First-principles data

1. tin monoxide, 2D sheet: GGA-PBE lattice constant a 3.846 Å, mean distance to the nearest neighbour 2.255 Å, height between the outermost atoms 2.356 Å, shortest distance from O to its first shell of neighbours 2.255 Å, longest distance from O to its first shell of neighbours 2.255 Å
2. Sc4IrPtGa2 (R-3m, #166), +0.8% (0001) biaxial strain: GGA-PBEsol density of states within about 0.2 eV of the Fermi level 0.492 states/eV per atom, energy relative to the unstrained cell 1.333 meV/atom, mean in-plane stress, positive in tension 1.747 GPa
3. NbW3CN3 (P3m1, #156): r²SCAN density of states within about 0.2 eV of the Fermi level 0.370 states/eV per atom
4. Cu3TeS3Cl (R3m, #160), +3% (0001) biaxial strain: WC hole mass (harmonic mean over directions) 0.750 m_e
5. Y3Sc4GaN8 (Pmmm, #47), uniaxial strain ∥ [100]: +2%: PET-MAD-S 1.6 (machine-learned potential) volume 12.6 Å³/atom
6. IrPtSi2 (P2_1/m, #11), +0.5% (010) biaxial strain: GGA-PBEsol volume 14.6 Å³/atom
7. Zn4Ga2O7 (P63/mmc), +1.5% uniaxial strain along [11-20]: GGA-PBEsol electron effective mass 0.17 m_e
8. vanadium nitride (P6_3/mmc, #194), (0001) plane strained biaxially by +1%, remaining dimensions unchanged: GGA-PBEsol (remark: without LO-TO splitting) highest zone-center phonon 705 cm-1
9. gallium(II) sulfide, 2D sheet: GGA-PBEsol (remark: doubtful) mean distance to the nearest neighbour 2.328 Å, mean distance from the S site to its 3 nearest neighbours 2.328 Å
10. Ga4TeSeS2 (P3m1, #156): DFT-LDA volume 23.1 Å³/atom
11. Sc4GeAlC2 (P-6m2, #187): SevenNet-l3i5 (machine-learned potential) (remark: without LO-TO splitting) highest zone-center phonon 552 cm-1
12. Zr2NbVSi4 (Pmmm, #47): GGA-PBE formation energy -0.37 eV/atom
13. Pb5Si3 (R3m, #160): PET-OMat-S (machine-learned potential) formation energy 0.43 eV/atom
14. Li2BiSbO6 (R3, #146), +1.6% (0001) biaxial strain: PW91 (remark: doubtful) hole mass (harmonic mean over directions) 3.474 m_e
15. spinel Y2CdS4 (Fd-3m, #227), -1.5% (001) biaxial strain: GGA-PBEsol electron effective mass 0.22 m_e
16. Ti3W3C5 (Cm, #8), +0.8% (001) biaxial strain: WC density of states within about 0.4 eV of the Fermi level 0.362 states/eV per atom